Relaxed structures from a DFT study of CH2OH adsorbed on Mo(110) precovered with 8.0 O per nm²

They can include metastable forms and reference structures, such as a clean host or a free molecule. Learned potentials proposed many of the starting structures, and made any amorphous part.

A slab (CH3Mo64O10), relaxed in rev-vdW-DF2 with the first 32 atoms held:
78
Lattice="10.9074 0 0 -3.6358 10.2836 0 0 0 22.5" pbc="T T F"
Mo 0 0 6
Mo 2.727 0 6
Mo 5.454 0 6
Mo 8.181 0 6
Mo -0.909 2.571 6
Mo 1.818 2.571 6
Mo 4.545 2.571 6
Mo 7.272 2.571 6
Mo -1.818 5.142 6
Mo 0.909 5.142 6
Mo 3.636 5.142 6
Mo 6.363 5.142 6
Mo -2.727 7.713 6
Mo 0 7.713 6
Mo 2.727 7.713 6
Mo 5.454 7.713 6
Mo 0.909 1.285 8.226
Mo 3.636 1.285 8.226
Mo 6.363 1.285 8.226
Mo 9.089 1.285 8.226
Mo 0 3.856 8.226
Mo 2.727 3.856 8.226
Mo 5.454 3.856 8.226
Mo 8.181 3.856 8.226
Mo -0.909 6.427 8.226
Mo 1.818 6.427 8.226
Mo 4.545 6.427 8.226
Mo 7.272 6.427 8.226
Mo -1.818 8.998 8.226
Mo 0.909 8.998 8.226
Mo 3.636 8.998 8.226
Mo 6.363 8.998 8.226
Mo 5.456 0.003 10.421
Mo 6.356 5.135 10.429
Mo -3.632 10.27 10.421
Mo -0.917 10.28 10.41
Mo 4.543 10.283 10.431
Mo 1.822 2.552 10.465
Mo 4.533 2.564 10.5
Mo 7.262 2.567 10.487
Mo 9.991 2.569 10.51
Mo 0.904 5.148 10.456
Mo 3.62 5.136 10.494
Mo 9.084 5.145 10.491
Mo -2.726 7.716 10.485
Mo -0.018 7.742 10.471
Mo 2.725 7.717 10.51
Mo 5.461 7.713 10.485
Mo 0.797 9.042 12.637
Mo 1.022 1.257 12.65
Mo 3.74 1.301 12.653
Mo 6.49 1.258 12.685
Mo 9.211 1.26 12.684
Mo 0.02 3.889 12.678
Mo 5.505 3.885 12.677
Mo 8.07 3.955 12.714
Mo 4.627 6.325 12.687
Mo 7.213 6.426 12.669
Mo 1.736 6.487 12.698
Mo 3.551 9.048 12.68
Mo -1.835 9.071 12.702
Mo 6.278 9.052 12.677
Mo 2.615 3.916 12.798
Mo -0.83 6.36 12.766
O -0.299 2.228 13.825
O 7.849 2.229 13.845
O 5.118 2.304 13.829
O 7.678 7.975 13.81
O 2.149 8.112 13.843
O 4.913 8.068 13.819
O 2.393 2.233 13.863
O -1.356 4.745 13.899
O 3.12 5.52 13.873
C -0.604 8.706 14.601
O -0.755 7.268 14.846
H 0.336 9.068 15.051
H -1.414 9.232 15.145
H -0.105 6.93 15.49

A slab (CH3Mo64O10), relaxed in rev-vdW-DF2 with the first 32 atoms held:
78
Lattice="10.9074 0 0 -3.6358 10.2836 0 0 0 22.5" pbc="T T F"
Mo 0 0 6
Mo 2.727 0 6
Mo 5.454 0 6
Mo 8.181 0 6
Mo -0.909 2.571 6
Mo 1.818 2.571 6
Mo 4.545 2.571 6
Mo 7.272 2.571 6
Mo -1.818 5.142 6
Mo 0.909 5.142 6
Mo 3.636 5.142 6
Mo 6.363 5.142 6
Mo -2.727 7.713 6
Mo 0 7.713 6
Mo 2.727 7.713 6
Mo 5.454 7.713 6
Mo 0.909 1.285 8.226
Mo 3.636 1.285 8.226
Mo 6.363 1.285 8.226
Mo 9.089 1.285 8.226
Mo 0 3.856 8.226
Mo 2.727 3.856 8.226
Mo 5.454 3.856 8.226
Mo 8.181 3.856 8.226
Mo -0.909 6.427 8.226
Mo 1.818 6.427 8.226
Mo 4.545 6.427 8.226
Mo 7.272 6.427 8.226
Mo -1.818 8.998 8.226
Mo 0.909 8.998 8.226
Mo 3.636 8.998 8.226
Mo 6.363 8.998 8.226
Mo 5.447 0 10.424
Mo 6.358 5.136 10.431
Mo 9.072 5.118 10.447
Mo -3.627 10.267 10.421
Mo -0.916 10.281 10.408
Mo 4.545 10.281 10.428
Mo 1.821 2.551 10.469
Mo 4.533 2.566 10.5
Mo 7.256 2.554 10.483
Mo 9.992 2.564 10.509
Mo 0.901 5.148 10.465
Mo 3.616 5.14 10.5
Mo -2.71 7.709 10.501
Mo -0.017 7.739 10.468
Mo 2.725 7.716 10.51
Mo 5.465 7.713 10.488
Mo 3.751 1.308 12.647
Mo 0.83 9.054 12.611
Mo 1.032 1.242 12.661
Mo 6.504 1.269 12.682
Mo 9.22 1.263 12.682
Mo 0.016 3.891 12.688
Mo 5.513 3.893 12.678
Mo 8.088 3.963 12.7
Mo 4.629 6.323 12.687
Mo 7.226 6.428 12.677
Mo 1.732 6.493 12.713
Mo -1.874 9.065 12.709
Mo 3.565 9.056 12.673
Mo 6.282 9.051 12.681
Mo 2.619 3.923 12.803
Mo -0.838 6.35 12.765
O -0.292 2.216 13.83
O 7.859 2.236 13.839
O 5.125 2.307 13.826
O 7.67 7.992 13.837
O 2.158 8.14 13.827
O 4.913 8.079 13.819
O 2.4 2.239 13.863
O -1.364 4.718 13.924
O 3.119 5.53 13.879
O -0.545 8.736 14.517
C -0.565 7.266 14.779
H -0.583 9.293 15.324
H -1.472 7.048 15.364
H 0.335 7.019 15.36

A slab (CH3Mo64O10), relaxed in rev-vdW-DF2 with the first 32 atoms held:
78
Lattice="10.9074 0 0 -3.6358 10.2836 0 0 0 22.5" pbc="T T F"
Mo 0 0 6
Mo 2.727 0 6
Mo 5.454 0 6
Mo 8.181 0 6
Mo -0.909 2.571 6
Mo 1.818 2.571 6
Mo 4.545 2.571 6
Mo 7.272 2.571 6
Mo -1.818 5.142 6
Mo 0.909 5.142 6
Mo 3.636 5.142 6
Mo 6.363 5.142 6
Mo -2.727 7.713 6
Mo 0 7.713 6
Mo 2.727 7.713 6
Mo 5.454 7.713 6
Mo 0.909 1.285 8.226
Mo 3.636 1.285 8.226
Mo 6.363 1.285 8.226
Mo 9.089 1.285 8.226
Mo 0 3.856 8.226
Mo 2.727 3.856 8.226
Mo 5.454 3.856 8.226
Mo 8.181 3.856 8.226
Mo -0.909 6.427 8.226
Mo 1.818 6.427 8.226
Mo 4.545 6.427 8.226
Mo 7.272 6.427 8.226
Mo -1.818 8.998 8.226
Mo 0.909 8.998 8.226
Mo 3.636 8.998 8.226
Mo 6.363 8.998 8.226
Mo 5.409 0.031 10.447
Mo 10.9 0.015 10.442
Mo 6.358 5.148 10.437
Mo 9.075 5.149 10.443
Mo 3.644 5.163 10.426
Mo 2.685 0.004 10.472
Mo 8.155 0.017 10.493
Mo 1.838 2.574 10.484
Mo 4.53 2.582 10.479
Mo 7.24 2.586 10.483
Mo 9.988 2.592 10.464
Mo 0.905 5.135 10.453
Mo -0.025 7.724 10.488
Mo 2.704 7.72 10.494
Mo 5.44 7.724 10.505
Mo 8.179 7.694 10.467
Mo -0.013 3.853 12.594
Mo 5.389 3.996 12.634
Mo 0.799 1.235 12.714
Mo 9.039 1.241 12.666
Mo 6.242 1.342 12.702
Mo 2.655 3.937 12.662
Mo 8.15 3.897 12.713
Mo -0.872 6.399 12.734
Mo 1.9 6.437 12.686
Mo 4.593 6.441 12.704
Mo 7.285 6.456 12.659
Mo 6.298 9.017 12.661
Mo -1.975 9.057 12.7
Mo 0.817 9.061 12.65
Mo 3.459 9.133 12.729
Mo 3.612 1.17 12.766
O 7.681 2.226 13.833
O 4.844 2.458 13.82
O 1.358 2.951 13.847
O 0.539 7.461 13.829
O -1.29 4.716 13.884
O -2.234 7.357 13.87
O 3.232 7.427 13.861
O 5.967 7.396 13.859
O 4.972 9.926 13.87
C 1.569 0.243 14.619
O 2.853 0.931 14.869
H -1.91 9.484 14.971
H 2.644 1.837 15.187
H 0.795 0.654 15.292

A slab (CH3Mo64O10), relaxed in rev-vdW-DF2 with the first 32 atoms held:
78
Lattice="10.9074 0 0 -3.6358 10.2836 0 0 0 22.5" pbc="T T F"
Mo 0 0 6
Mo 2.727 0 6
Mo 5.454 0 6
Mo 8.181 0 6
Mo -0.909 2.571 6
Mo 1.818 2.571 6
Mo 4.545 2.571 6
Mo 7.272 2.571 6
Mo -1.818 5.142 6
Mo 0.909 5.142 6
Mo 3.636 5.142 6
Mo 6.363 5.142 6
Mo -2.727 7.713 6
Mo 0 7.713 6
Mo 2.727 7.713 6
Mo 5.454 7.713 6
Mo 0.909 1.285 8.226
Mo 3.636 1.285 8.226
Mo 6.363 1.285 8.226
Mo 9.089 1.285 8.226
Mo 0 3.856 8.226
Mo 2.727 3.856 8.226
Mo 5.454 3.856 8.226
Mo 8.181 3.856 8.226
Mo -0.909 6.427 8.226
Mo 1.818 6.427 8.226
Mo 4.545 6.427 8.226
Mo 7.272 6.427 8.226
Mo -1.818 8.998 8.226
Mo 0.909 8.998 8.226
Mo 3.636 8.998 8.226
Mo 6.363 8.998 8.226
Mo 2.715 0.004 10.431
Mo 6.329 5.14 10.411
Mo 8.157 7.699 10.427
Mo -3.615 10.272 10.437
Mo 1.805 10.281 10.447
Mo 4.557 10.276 10.431
Mo 1.83 2.55 10.474
Mo 4.535 2.571 10.483
Mo 7.264 2.568 10.483
Mo 9.995 2.569 10.511
Mo 0.912 5.148 10.457
Mo 3.612 5.136 10.489
Mo 9.075 5.154 10.491
Mo -0.034 7.74 10.466
Mo 2.713 7.723 10.529
Mo 5.455 7.714 10.484
Mo 7.214 6.388 12.64
Mo 0.872 9.077 12.627
Mo 0.992 1.272 12.681
Mo 3.705 1.314 12.687
Mo 6.493 1.289 12.665
Mo 9.21 1.255 12.7
Mo 0.01 3.895 12.66
Mo 5.461 3.897 12.654
Mo 8.029 3.948 12.695
Mo -0.918 6.421 12.688
Mo 4.609 6.363 12.687
Mo 1.72 6.506 12.714
Mo -1.841 9.031 12.732
Mo 3.575 9.061 12.709
Mo 6.287 9.073 12.675
Mo 2.591 3.942 12.802
O -0.332 2.25 13.84
O 5.136 2.325 13.832
O -1.35 4.791 13.837
O -2.462 7.337 13.831
O 4.999 8.085 13.841
O 7.858 2.238 13.853
O 2.358 2.274 13.879
O 3.12 5.53 13.878
O 2.169 8.14 13.858
O 0.185 10.146 14.502
C -1.192 9.65 14.784
H 4.388 0.044 15.285
H 1.905 0.163 15.316
H -1.103 8.751 15.413

A slab (CH3Mo64O10), relaxed in rev-vdW-DF2 with the first 32 atoms held:
78
Lattice="10.9074 0 0 -3.6358 10.2836 0 0 0 22.5" pbc="T T F"
Mo 0 0 6
Mo 2.727 0 6
Mo 5.454 0 6
Mo 8.181 0 6
Mo -0.909 2.571 6
Mo 1.818 2.571 6
Mo 4.545 2.571 6
Mo 7.272 2.571 6
Mo -1.818 5.142 6
Mo 0.909 5.142 6
Mo 3.636 5.142 6
Mo 6.363 5.142 6
Mo -2.727 7.713 6
Mo 0 7.713 6
Mo 2.727 7.713 6
Mo 5.454 7.713 6
Mo 0.909 1.285 8.226
Mo 3.636 1.285 8.226
Mo 6.363 1.285 8.226
Mo 9.089 1.285 8.226
Mo 0 3.856 8.226
Mo 2.727 3.856 8.226
Mo 5.454 3.856 8.226
Mo 8.181 3.856 8.226
Mo -0.909 6.427 8.226
Mo 1.818 6.427 8.226
Mo 4.545 6.427 8.226
Mo 7.272 6.427 8.226
Mo -1.818 8.998 8.226
Mo 0.909 8.998 8.226
Mo 3.636 8.998 8.226
Mo 6.363 8.998 8.226
Mo 0.014 0.002 10.426
Mo 2.704 0.022 10.384
Mo 0.914 5.137 10.449
Mo -0.015 7.739 10.422
Mo 1.808 10.279 10.425
Mo 4.558 10.269 10.435
Mo 1.817 2.553 10.474
Mo 4.527 2.563 10.487
Mo 7.248 2.561 10.48
Mo 9.988 2.567 10.511
Mo 3.622 5.139 10.52
Mo 6.331 5.164 10.458
Mo 9.073 5.169 10.494
Mo -2.728 7.733 10.469
Mo 2.746 7.697 10.517
Mo 5.463 7.717 10.515
Mo 0.81 9.074 12.547
Mo -1.827 8.998 12.618
Mo 0.997 1.234 12.675
Mo 9.2 1.243 12.699
Mo 3.724 1.294 12.66
Mo 6.473 1.283 12.662
Mo -0.006 3.865 12.673
Mo 5.465 3.903 12.707
Mo 8.035 3.936 12.668
Mo -0.894 6.38 12.671
Mo 1.68 6.511 12.684
Mo 3.564 9.04 12.692
Mo 6.233 9.035 12.684
Mo 2.567 3.91 12.801
Mo 4.556 6.29 12.83
Mo 7.23 6.384 12.753
O -0.335 2.221 13.843
O 5.107 2.244 13.842
O 7.854 2.235 13.847
O -2.278 7.468 13.812
O 2.087 8.188 13.818
O 2.368 2.223 13.866
O -1.378 4.769 13.861
O 2.921 5.528 13.923
O 4.925 8.11 13.886
C 5.479 5.355 14.708
O 6.748 6.047 14.894
H 5.586 4.287 14.999
H 7.418 5.515 15.37
H 4.742 5.791 15.398
